With vdW-DF3-opt1, we obtain for Ca2AuGa (space group Fm-3m, #225) a DOS within ~0.2 eV of EF of 0.542 states/eV per atom and a mean Fermi speed of 7.582 10⁵ m/s.
Calculations on SrNiSi2 (space group R3m) with SevenNet-0 (machine-learned potential) yield a C44 of 20.80 GPa, a Hill-averaged Poisson ratio of 0.379, a longitudinal sound velocity vl (polycrystalline) of 4.654 km/s, a transverse elastic wave velocity in the polycrystal of 2.053 km/s and a Debye temperature (elastic) of 257.0 K.
Calculations on BeZn4Se5 (space group I-4m2, #119) with SOGGA yield a calculated band gap Eg of 1.65 eV.
Calculations on BaNbBiO6 (space group P312, #149) with AM05 yield a V/N of 17.0 A^3/atom.
With r2SCAN meta-GGA, we obtain for ScAgCd2 (space group Fm-3m, #225) a DOS within ~0.2 eV of EF of 0.430 states/eV per atom and a mean Fermi speed of 5.874 10⁵ m/s.
Calculations on Ti4CSb2P (space group P-3m1) with HSE06 hybrid DFT yield a DOS within ~0.2 eV of EF of 0.482 states/eV per atom.
Calculations on Mg2Cd2Zn2Se5S (space group C2) with r2SCAN meta-GGA yield an εs of 8.6.
Calculations on KCaBr3 (space group Cmcm) with DFT (PBEsol) yield an E_f of -2.08 eV/atom.
Calculations on Cu2GaAlSe4 (space group I-4, #82) (+1.8% shear, axes [110] and [001]) with HSE06 hybrid DFT yield a frequency of the lowest Γ-point optical mode (negative values denote imaginary frequencies) of 63.67 cm⁻¹.
Calculations on SrAg2PbS4 (space group I-42m) (+1.5% uniaxial strain along [100], other dimensions held) with DFT (PBEsol) yield a frequency of the lowest Γ-point optical mode (negative values denote imaginary frequencies) of 56.21 cm⁻¹.
Calculations on InScN2 (space group I-42d) (on the lattice of InGaN2) with DFT (PBEsol) yield a calculated band gap Eg of 2.12 eV.
Calculations on In3As2Sb (space group Cmc2_1, #36) with r2SCAN meta-GGA yield an E_f of -0.32 eV/atom.
Calculations on HfTa3Pd2Si4 (space group Cm, #8) with DFT (PBEsol) yield an E_f of -0.72 eV/atom.
Calculations on FeIn3 (space group P4_2/mnm, #136) (lattice parameters set to RuIn3 values) with r2SCAN meta-GGA yield a frequency of the lowest Γ-point optical mode (negative values denote imaginary frequencies) of 31.80 cm⁻¹.
With DFT (PBEsol), we obtain for Ti2SiGe3 (space group P3m1) an E_f of 0.38 eV/atom.
With DFT (PBEsol), we obtain for V2MoO8 (space group Cmm2, #35) a frequency of the lowest Γ-point optical mode (negative values denote imaginary frequencies) of -121.1 cm⁻¹.